(101) surface of α-cristobalite SiO2 with 4.9 Q³ silanols/nm², band of the umbrella of CH3 bonded to Si (3 modes per cell) at the reacting site after the step Hf-O-H* + SiMe3(NMe2) → Hf-O-SiMe3* + HNMe2 (earlier: HfCl4 binds at O-H and loses Cl as HCl, then H2O replaces the grafted group's Cl with OH, releasing HCl (three times)), 1.6 nm² cell / r²SCAN+rVV10 (remark: such values missed their lab check in r2SCAN+rVV10; the product may have lower forms) / ω_harm (lowest mode of the band): 1259 cm⁻¹ / ω_harm (highest mode of the band): 1273 cm⁻¹